* AgCuO2 (space group P21/c), +3.6% shear deformation between [100] and [010]: r2SCAN meta-GGA E_strained − E_unstrained 2.096 meV atom⁻¹, shear component of the stress tensor 1.596 GPa
* InAlPSb (space group P-4m2): DFT (PBEsol) ΔH_f -0.17 eV per atom
* ordered Ga0.5Al0.5Se (space group I4/mcm), (001)-plane biaxial strain: +0.5%: DFT-LDA (remark: doubtful: the gap is so narrow that the bands may be crossed or inverted) calculated minimum direct energy gap 0.188 eV
* TaMo2O8 (space group P-3m1): r2SCAN+rVV10 ΔH_f -2.38 eV per atom
* ScSiSe3 (space group R-3), (0001)-plane biaxial strain: +1.5%: rev-vdW-DF2 E_strained − E_unstrained 3.678 meV atom⁻¹, avg. in-plane stress (+ = tension) 1.670 GPa
* InAl3As3P (space group Amm2), +1.5% shear strain between [100] and [001]: PBE0 calculated minimum direct energy gap 2.525 eV, median photon energy hν for optical transitions 5.794 eV
* C4H9N7 (space group P21/m), pressurized to 8 GPa: PBEsol+D3 m_e* 2.41 m_0
* Ge3Sc2Se3Te3 (space group R3m), pressurized to 2 GPa: rev-vdW-DF2 cell volume per atom 24.8 A^3/atom
* AgInOS (space group P21/c), cell parameters taken from AgGaOS: r2SCAN meta-GGA m_e* 0.51 m_0
* B-Ta2O5, (100)-plane biaxial strain: -1%: G0W0+BSE binding energy of the lowest Q = 0 exciton 0.494 eV, lowest bright exciton energy 4.729 eV, n at 589 nm including e–h interaction 2.365; vs experiment: unstrained Ta2O5 (phase not stated): refractive index = 2.28 (at 400 nm)
* Mg3Al2P4 (space group C2/c): DD-PBE0 calculated minimum direct energy gap 2.124 eV, median photon energy hν for optical transitions 5.126 eV
* Ba4PbSeI2 (space group P2/m): MS1 (remark: doubtful: it includes the strain energy of another functional's geometry) ΔH_f -1.57 eV per atom
* σ-Ta2Al (space group P42/mnm): r2SCAN meta-GGA mean density of states in a window of roughly ±0.4 eV centred on E_F 0.575 states/eV per atom
* Sr5O4Se (space group C2/m): HSE06 hybrid DFT calculated density 4.709 g/cm^3, mean distance to the closest neighbouring atom 2.574 Å, unit-cell parameter a 12.35 Å, cell parameter along the b axis 3.748 Å, lattice constant c 9.886 Å, β (conventional cell) 116.4 °
* Mn4GaTl (space group Cmmm): optB88-vdW mean density of states in a window of roughly ±0.2 eV centred on E_F 1.059 states/eV per atom
* cubic PbZrO3: r2SCAN meta-GGA median photon energy hν for optical transitions 6.370 eV